Computed values

ScTm3Te6 [Fdd2, no. 43] / DFT (r2SCAN) / average volume per atom: 33 Å³/atom
RhNaP [P4/nmm, no. 129] / DFT (r2SCAN) / average volume per atom: 18 Å³/atom
FeLu3N4 [Pmmm, no. 47] / DFT (r2SCAN) / net magnetization: 0.0 μB/atom
AuLaSb2 [P4/nmm, no. 129], wavelength: 633, thickness: 10 / DFT-PBEsol / minimum plasma frequency over polarization directions: 2.01 eV / reflectance (633 nm): 59 % / plasmonic quality factor −ε_1/ε_2 at 633 nm: 0.00 / lightness L*: 82 / CIELAB red–green component: -1 / b* color value (+ yellow, − blue): 3
Yb2BaSiO5 [I4/mcm, no. 140] / a learned potential, on a structure that the potential relaxed and DFT didn't / equilibrium volume V_0 from ML force field relaxation only (no DFT relaxation): 13.58 Å³/atom / MLIP formation energy (MLIP-relaxed structure, no DFT relaxation): -3.290 eV/atom / energy relative to competing phases from a machine-learning potential, on a geometry optimized with the potential but not with DFT: 58 meV/atom
MoNbSc2C4 [R-3m, no. 166] / PBEsol with the coupling to phonons / Sommerfeld constant γ: 11.95 mJ/(mol K²)
CaCoRuAs2 [I-4m2] / DFT (r2SCAN) / ΔH_f: -0.6 eV/atom
LiBa2YPb2 [P-4m2] / DFT-PBE / ΔH_f: -0.5 eV/atom
Co2Fe2MnV [P3m1, no. 156] / DFT-PBE / net magnetization: 1.4 μB/atom
Si2O9P2 [P-1, no. 2] / DFT (r2SCAN) / clamped-ion dielectric permittivity ε(∞): 2.64 / lowest optical phonon frequency: 117 cm⁻¹ / frequency of the highest optical mode at the Γ point (LO–TO splitting included): 1301 cm⁻¹ / Pekar factor 1/ε_∞ − 1/ε_0: 0.224
Bi4Li3K2 [I4/mmm, no. 139] / DFT (r2SCAN) / average volume per atom: 27 Å³/atom
BiTl [Pmma, no. 51] / r2SCAN+rVV10 / calculated band gap: 0.0 eV